MACE-MPA-0+D3(BJ) (machine-learned potential) run on CdSnO3 in C2/m finished: ΔHf = -1.57 eV/atom
DFT-PBEsol run on Ta₃NbSe₁₀ in No. 6 finished: ΔHf = -0.38 eV/atom
PET-MAD-S 1.6+D3(BJ) (machine-learned potential) run on Sc4AlN5 in C2/m finished: ΔHf = -2.10 eV/atom
DFT-PBEsol run on ScInO3 in R32 finished: ΔHf = -2.60 eV/atom
DFT-PBE run on PbSi4C5 in R3m finished: ΔHf = 0.25 eV/atom
DFT (LDA) run on BaCdSn₂ in No. 38 (remark: doubtful: it includes the strain energy of another functional's geometry) finished: ΔHf = -0.28 eV/atom
MS2 run on AgCuIn in No. 107 (remark: doubtful: it includes the strain energy of another functional's geometry) finished: ΔHf = 0.00 eV/atom
DFT (r2SCAN) run on Sn₂CSi₅ in No. 35 finished: ΔHf = 0.35 eV/atom
MACE-MPA-0 (machine-learned potential) run on TiYTa2O8 in C2 finished: ΔHf = -3.14 eV/atom
DFT-PBEsol run on Li₂AuNbO₄ in No. 187 finished: ΔHf = -1.57 eV/atom
DFT (LDA) run on TiGeO4 in F-43m finished: ΔHf = -2.50 eV/atom
PET-OMat-S (machine-learned potential) run on La2AgZn in P4/mmm finished: ΔHf = -0.31 eV/atom
DFT (LDA) run on rhombohedral CsGeI₃ (remark: doubtful) finished: ΔHf = -1.19 eV/atom
DFT-PBEsol run on WMoSi₄ in No. 65 (remark: doubtful: it includes the strain energy of another functional's geometry) finished: ΔHf = -0.52 eV/atom
PBE+U run on FeV₂P₂O₁₀ in No. 14 finished: ΔHf = -2.52 eV/atom
DFT-PBEsol run on CrMoO₆ in No. 90 finished: ΔHf = -1.74 eV/atom